triclinic SrZnNiP<sub>2</sub>O<sub>8</sub> in P-1, (010) slab, Zn-terminated, with O, O, O, P and O beneath by r²SCAN+U -> outward relaxation of surface Zn atoms relative to the slab center -0.74 Å
monoclinic K<sub>3</sub>BAs<sub>2</sub> in C2/c, substitutional oxygen on the arsenic site, growth conditions most conducive to defect formation by r²SCAN+rVV10 with HSE06 band edges -> formation energy (E<sub>F</sub> = E<sub>g</sub>/2) 0.80 eV
tetragonal RhBa<sub>2</sub>O<sub>4</sub> in I4/mmm, (101) slab, O-terminated, with Ba beneath and, on the other side, Ba-terminated, with O beneath by r²SCAN -> average surface energy 1.16 J/m², mean direction-averaged surface stress (tensile positive) 1.6 N/m
bulk Janus 3R-MoSeS by r²SCAN+rVV10 -> E_above_hull 7 meV atom⁻¹, E<sub>coh</sub> per atom 4.79 eV atom⁻¹, theoretical density 5.96 g cm⁻³
tetragonal CaSr<sub>4</sub>O<sub>5</sub> in I4/m, (310) slab, CaSr4O5-terminated, with CaSr4O5 beneath, from the bulk band edges by r²SCAN -> electron affinity 0.16 eV
hexagonal ZnCaOS in P6<sub>3</sub>mc, missing zinc atom by r²SCAN with HSE06 band edges -> number of unpaired electrons per defect of charge +4 0.00, number of unpaired electrons per defect of charge +3 1, number of unpaired electrons per defect of charge +2 0.00, number of unpaired electrons per defect of charge 0 0.00, number of unpaired electrons per defect of charge -1 1, number of unpaired electrons per defect of charge -2 0.00
orthorhombic RhY<sub>2</sub>B<sub>10</sub> in Pbam, (010) slab, B-terminated, with Rh beneath by r²SCAN -> E<sub>vac</sub> − E<sub>F</sub> 4.55 eV
cristobalite-type BPO<sub>4</sub>, (100) slab, terminated by half a plane of O, with O beneath by r²SCAN -> position of filled surface states above the valence band edge 1.53 eV, mean tensile surface stress (τ<sub>11</sub> + τ<sub>22</sub>)/2 0.1 N/m
CdTe, substitutional arsenic on the tellurium site complexed with a missing cadmium atom by HSE06 (remark: the host may rearrange around As_Te–v_Cd(0); As_Te–v_Cd can rearrange into a lower defect) -> E<sub>b</sub> for neutral pair from neutral constituents (isolated defects minus complex) 0.83 eV
X2-Y<sub>2</sub>SiO<sub>5</sub>, substitutional fluorine on the oxygen site, frac. coords [0.09, 0.5, 0.14], Wyckoff symbol 8f by HSE06 -> (+/-) CTL above the VBM 5.01 eV, (+/-) CTL below the CBM 1.49 eV
ZnS, H migration by the interstitial mechanism, zinc-blende, charge -1 by r²SCAN (remark: this method missed its lab check) -> migration energy for three-dimensional diffusion 1.11 eV
monoclinic Ir<sub>2</sub>BaSi<sub>9</sub> in C2/c, (111) slab, BaSi-terminated, with 4 Si beneath, from the bulk band edges by HSE06 -> electron affinity 3.09 eV
alpha-Al2O3 in R-3c, Ga on Al's site next to N on O's site by HSE06 -> (3+/2+) CTL above the VBM 0.97 eV, (3+/2+) CTL below the CBM 7.14 eV, (2+/+) CTL above the VBM 1.18 eV, (2+/+) CTL below the CBM 6.92 eV, (+/0) CTL above the VBM 1.30 eV, donor ionization energy (+/0) 6.81 eV
hexagonal SnCuTb<sub>3</sub>S<sub>7</sub> in P6<sub>3</sub>, missing copper atom by r²SCAN with HSE06 band edges (remark: 4f levels left out) -> (+/-) CTL above the VBM 0.41 eV, (+/-) CTL below the CBM 2.15 eV
monoclinic MgCu<sub>2</sub>SiSeS<sub>3</sub> in Cm, substitutional fluorine on the sulfur site, at (0.89, 0, 0.73), Wyckoff 2a by HSE06 -> (+/-) CTL above the VBM 1.62 eV, (+/-) CTL below the CBM 1.06 eV
orthorhombic Mo<sub>5</sub>Ta<sub>3</sub> in Immm, (013) slab, Ta-terminated, with Ta and Mo beneath by r²SCAN -> E<sub>vac</sub> − E<sub>F</sub> 3.78 eV
Ga8SbAs7 in F-43m, As on Ga's site, site 16e at 0.13 0.13 0.13, in the growth that favours it most by r²SCAN with HSE06 band edges (remark: further charges may be stable) -> formation energy at the VBM for charge state +2 1.30 eV, formation energy at the VBM for charge state +1 1.49 eV, formation energy at the VBM for charge state 0 2.05 eV
triclinic C<sub>10</sub>H<sub>13</sub>O<sub>11</sub>Pr in P-1, (010) slab, terminated by 2 H (out of H<sub>3</sub>O), with HO (out of H<sub>3</sub>O) and CH<sub>3</sub> beneath by r²SCAN+rVV10 (remark: 4f levels left out) -> theoretical E<sub>g</sub>(surface) 3.48 eV
monoclinic VLaO<sub>4</sub> in P2<sub>1</sub>/c, substitutional nitrogen on the oxygen site, site multiplicity 4, Wyckoff letter e, coordinates 0.34 0.61 0.02 by r²SCAN with HSE06 band edges (remark: further charges may be stable) -> emission FWHM at 300 K for electron capture in charge state 0 0.70 eV
orthorhombic Co<sub>5</sub>B<sub>16</sub> in Pmma, (101) slab, terminated by Co (out of CoB), with 2 B (out of CoB<sub>2</sub>), B, Co and B beneath by r²SCAN -> E<sub>vac</sub> − E<sub>F</sub> 5.16 eV
cubic AgTe<sub>3</sub> in Im-3m, (110) slab, AgTe-terminated, with 2 Te beneath and, on the other side, terminated by 2 Te, with AgTe beneath by r²SCAN+rVV10 -> average surface energy 0.46 J/m², mean direction-averaged surface stress (tensile positive) 0.3 N/m
C16H20Cl2FeMnN6O2 in P-1, (010) surface, ending in H over N by r²SCAN+rVV10 -> mean tensile surface stress (τ<sub>11</sub> + τ<sub>22</sub>)/2 0.0 N/m
hexagonal ZnTe in P6<sub>3</sub>mc, (11-20) slab, ZnTe-terminated, with ZnTe beneath, from the bulk band edges by HSE06 -> IP 5.53 eV; vs experiment: ZnTe (F-43m): ionisation energy = 5.79 eV
HfO<sub>2</sub>, vacancy-mediated tantalum diffusion on the hafnium sublattice, monoclinic, triply negative by RPA+ on HSE06's orbitals (remark: this method missed its lab check) -> [0 0 1] migration barrier 3.60 eV